DFT results

GaAgLu2 [Fm-3m] | r2SCAN | shear modulus: 42 GPa | Young's modulus: 108 GPa
SrCeAs2O8 [I-4m2] | r2SCAN | shear modulus: 41 GPa | Young's modulus: 109 GPa